First-principles data

| Crystal | Case | Functional | Remark | Activation barrier (from the adsorbed state) [eV] | Transition-state energy (relative to the separated reactants) [eV] | Reverse barrier (from an intermediate) [eV] | Overall barrier (largest rise from any state to a later one, desorption included) [eV] |
|---|---|---|---|---|---|---|---|
| amorphous SiO<sub>2</sub> with 4.1×10¹⁴ OH/cm² | reaction O-H* + BCl3 → O-BCl2* + HCl (first ligand exchange), lateral cell area of 1.45 nm² | RPBE//r2SCAN+rVV10 | r2SCAN+rVV10 missed its lab check on barriers; one patch of a glass that a learned potential made | 0.35 | 0.40 | 0.54 | 0.40 |